Formula  Symmetry  System  Functional  Total spin moment ms of the cell [μB]  Maximum local spin moment [μB]
In2GaAlSb4  P-4m2, no. 115  titanium-on-gallium substitution, 1 in 4  r2SCAN  1  0.880